NaAgIn2Se4 (Pc, #7), 2:2 superlattice by r2SCAN => hole mass (harmonic mean over directions) 0.376 m_e
Sr4TeSe3 (Pm-3m, #221) by PBE => hole mass (harmonic mean over directions) 0.406 m_e
HfTiSi2C4 (P3m1), 2 + 2 superlattice by PBEsol (remark: doubtful) => hole mass (harmonic mean over directions) 3.278 m_e
Sr2BiTaO6 (Amm2, #38) by PBEsol (remark: doubtful) => hole mass (harmonic mean over directions) 2.005 m_e